Formula, Symmetry, System, Method, Remark, Result
a-InGaZnO4 (cooling rate 270 K/ps), -, "Ga atom (bonded to 5 O; 3.32 Å from the defect) at interstitial H (charge -1; as H on metal; nearest metals Ga at 1.6 Å, Zn at 2.5 Å, Zn at 2.8 Å, Ga at 3.1 Å and Ga at 3.2 Å)", DFT-r2SCAN, such values missed their lab check; a learned potential made the glass; usually not the lowest form at this charge, quadrupole coupling C_Q of ⁷¹Ga -11.8 MHz; field-gradient asymmetry η 0.71
the gas-phase dissociative electron attachment e⁻ + GeCl2(OH)2 → GeCl2(OH) + OH⁻, -, -, ωB97M-V//ωB97X-D3(BJ), not checked against measurements, thermochemical threshold energy at 0 K 2.50 eV
alpha-quartz SiO2, P3221, "interstitial B, charge +2, spin 1/2, about C1 symmetry", r2SCAN on HSE06 geometries, this charge is never the stable one, net spin on all the B atoms 0.73 electrons; net spin on all the O atoms 0.24 electrons; net spin on all the Si atoms 0.03 electrons
Al_2 on clean NiAl(110), -, minimum-energy surface-parallel geometry, r2SCAN+rVV10, -, shortest Al-Al distance within the cluster 2.62 Å; shortest distance to a surface Ni atom 2.38 Å; net Bader charge on the cluster 1.54 e; net Hirshfeld spin moment on the cluster 0.0 μB; adhesion energy against the free cluster frozen in this shape (positive if bound) 5.66 eV
La2TeI2, R-3m, r2SCAN structure, HSE06 + Boltzmann transport with a constant relaxation time, "the same calculation in r2SCAN missed its lab check on Hall coefficients for a constant mean free path; without dispersion, so weakly bound layers or chains may lie too far apart; the mean Hall coefficient's sign depends on the scattering that is assumed; so anisotropic that a polycrystal's value can lie far from the mean; numerically unsure, as it hardly conducts in one direction", ordinary weak-field Hall coefficient at 295 K (negative if electron-like) (field along a) 9.83 ×10⁻¹⁰ m³/C; ordinary weak-field Hall coefficient at 295 K (negative if electron-like) (field along c) 0.056 ×10⁻¹⁰ m³/C; ordinary weak-field Hall coefficient at 295 K (negative if electron-like) (averaged over directions) 6.57 ×10⁻¹⁰ m³/C
monoclinic ZrO2, P21/c, "Cl on O's site next to a vacancy of O, charge -2, spin 1/2, on the O site with 4 Zr at a mean 2.21 Å and the O site with 3 Zr at a mean 2.09 Å, about C1 symmetry, nucleus: Zr with 6 O at 2.08 to 2.28 Å, 3.28 Å from the atom with the most spin", DD-PBE0 on HSE06 geometries, "hardly checked against measurements for such a metal; the orbital term is left out, and may be large; the isotropic part lacks core polarization", axial ⁹¹Zr hyperfine coupling b (A∥ = a + 2b) 4.26 MHz
reaction chain-C6* → CCCCC* + C* on Al/Ir-terminated IrAl(110), -, chain-C6: a chain of bare carbon atoms, harmonic transition-state theory on rev-vdW-DF2, this method missed its lab check on barriers, "log10 of the forward rate constant in s⁻¹ (200 °C) -7.8; log10 of the forward rate constant in s⁻¹ (300 °C) -4.2; log10 of the forward rate constant in s⁻¹ (400 °C) -1.7; log10 of the backward rate constant in s⁻¹ (300 °C, per site at unit coverages) 1.8"
O vacancy near the amorphous Al2O3/amorphous In3GaZn2O8 interface, -, "interface 2, depth 5.2 Å into a-In3GaZn2O8, CN(In) = 2, CN(Zn) = 2", TASK, one site in one model; a lower structure may be missing; the same calculation in HSE06 missed its lab check, effective correlation energy U (charge +1) -1.15 eV
wurtzite-type AlN with calcium substituted on 16.7% and hafnium on 16.7% of the cation sites, -, "(0001) layer biaxially strained by +3%, one quasi-random Al32Ca8Hf8N48 structure, one polar domain", r2SCAN+rVV10, not checked against measurements, elastic constant C11 246 GPa; elastic constant C12 111 GPa; elastic constant C13 108 GPa; elastic constant C33 171 GPa; elastic constant C44 99 GPa
H-covered Si(110) with one adatom bound to each topmost Si, -, "etch step (*Si)(*SiH)SiF2 + HF(g) + NH3(g) → (*Si)SiF3 + *SiH2 + NH3(g) (HF breaking the Si-Si chain bond, with NH3 as the proton's relay; once the site has reacted with 1 HF), simulation box with 1.25 nm² in-plane area", HSE06-D3(BJ)//r2SCAN+rVV10 with a CCSD(T) cluster correction, r2SCAN+rVV10 missed its lab check on barriers, "activation barrier (from an intermediate) 0.82 eV; transition-state energy (relative to the separated reactants) 0.15 eV; reverse barrier (from the adsorbed products) 1.28 eV; overall barrier (largest rise from any state to a later one, desorption included) 0.96 eV"
the reaction Al(CH3CH(CH2)CH3)(N(CH3)2)* → Al(CH3CH(CH2)CH3)* + N(CH3)2* on Al/Sc-terminated Al3Sc(111), -, -, rev-vdW-DF2, this method missed its lab check, activation barrier from the adsorbed reactant 0.73 eV
S substituting for Sc at the coincidence interface of Al3Sc(111) with N-terminated TiN(111), -, "one solute atom per 0.87 nm², matched at 1:4 surface cells, rotated by 0°, TiN strained by -3.4% and -3.4%", RPBE, "the same calculation in r2SCAN missed its lab check; an idealized interface, with no sites tried inside the TiN; the conductor would break within itself first", Rice-Wang change in the work of separation per solute atom (negative if embrittling) (solute on the Al3Sc fracture surface) -0.98 eV